DFT results

PET-OMAD-S (machine-learned potential) predicts that rhombohedral TiBaO3 in R3m has a relative total energy (Amm2 phase taken as zero) of -0.33 meV per atom. PBE predicts that tetragonal Zr2SrCaO6 in P4/mmm has a relative total energy (Amm2 phase taken as zero) of 27.00 meV per atom. r²SCAN+rVV10 predicts that cubic SiSn in Pm-3m (remark: doubtful: it includes the strain energy of another functional's geometry) has a relative total energy (Amm2 phase taken as zero) of 203.9 meV per atom. PET-OMAD-S (machine-learned potential) predicts that cubic Ga3Au in Fm-3m has a relative total energy (Amm2 phase taken as zero) of 12.44 meV per atom. PBEsol predicts that tetragonal NbKO3 in P4mm has a relative total energy (Amm2 phase taken as zero) of 1.15 meV per atom. MACE-MPA-0+D3(BJ) (machine-learned potential) gives tetragonal TiZrPb2O6 in P4mm a relative total energy (Amm2 phase taken as zero) of -6.51 meV per atom. PBEsol predicts that tetragonal Zr2SrBaO6 in P4/mmm has a relative total energy (Amm2 phase taken as zero) of 0.59 meV per atom. MACE-MPA-0 (machine-learned potential) predicts that orthorhombic Zr2AlKO6 in Amm2 (input geometry with Cm symmetry) has a relative total energy (Amm2 phase taken as zero) of 0.00 meV per atom. LDA predicts that tetragonal TiZrSr2O6 in P4mm (remark: doubtful: it includes the strain energy of another functional's geometry) has a relative total energy (Amm2 phase taken as zero) of 0.87 meV per atom. MACE-MPA-0 (machine-learned potential) gives orthorhombic Zr2LaNaO6 in Imm2 a relative total energy (Amm2 phase taken as zero) of -26.23 meV per atom. PBE predicts that NaLaHf2O6 in Amm2 (started as Cm) has a relative total energy (Amm2 phase taken as zero) of 0.00 meV per atom. PBEsol gives monoclinic Zr2SrPbO6 in Cm (remark: doubtful: it includes the strain energy of another functional's geometry) a relative total energy (Amm2 phase taken as zero) of -3.12 meV per atom. r2SCAN predicts that cubic TiSnBa2O6 in Fm-3m has a relative total energy (Amm2 phase taken as zero) of -2.13 meV per atom. PBEsol predicts that trigonal ZnMgO2 in P3m1 has a relative total energy (Amm2 phase taken as zero) of 3.41 meV per atom.